[r2SCAN] Fe4CoAl (space group P3m1), (11-20) surface: vacuum work function = 4.76 eV
[r2SCAN] KCo2Se3 (space group Cmcm, #63): magnetic moment per atom = 0.00 μ_B/atom
[r2SCAN+rVV10] Sc2Se2S (space group C2/m, #12): K_0 = 58 GPa
[r2SCAN+DMFT at 600 K with a fixed double counting, paramagnetic] Ti6SiC4 (space group Cmcm, #63): calculated paramagnetic-phase band gap from dynamical mean-field theory = 0.0 eV, DMFT mass enhancement = 1.12, Sommerfeld coefficient γ per formula unit from DMFT = 8.5 mJ/(mol K²), largest DMFT instantaneous on-site magnetic moment (z component) = 1.55 μB, largest screened local moment along one axis from paramagnetic DMFT = 0.09 μB
[r2SCAN] CdMn2O4 (space group I41/amd): K_0 = 130 GPa
[r2SCAN] ScNi4Cu (space group F-43m): K_0 = 158 GPa
[r2SCAN] CdAlSbTe (11-20) surface (space group R3m, #160): E_vac − E_VBM = 4.58 eV
[r2SCAN] Mn23C6 (space group Fm-3m): shear modulus = 107 GPa, Young's modulus E = 262 GPa
[HSE06] Mg2BN2Cl (space group C2/c): calculated E_g^dir = 5.22 eV
[r2SCAN] Sr3Ga(BO3)3 (space group R-3, #148): volume per atom = 11.6 Å³ per atom
[r2SCAN] ThCo2Ni3 (space group Cmmm, #65): magnetic moment per atom = 0.57 μ_B/atom
[r2SCAN] Au2ZrAl (space group Fm-3m, #225): magnetic moment per atom = 0.00 μ_B/atom
[r2SCAN] Mg3Cr2S6 (space group P-31c, #163): shear modulus = 49.5 GPa, Young's modulus E = 123 GPa
[r2SCAN+rVV10] Cu2CdSnTeSe3 (space group Cm, #8): magnetic moment per atom = 0.00 μ_B/atom
[HSE06] CsMgH3 (space group R-3m, #166): calculated electronic band gap = 3.67 eV
[r2SCAN+rVV10] BaZnOS (barium zinc oxysulfide) (space group Cmcm, #63): K_0 = 71 GPa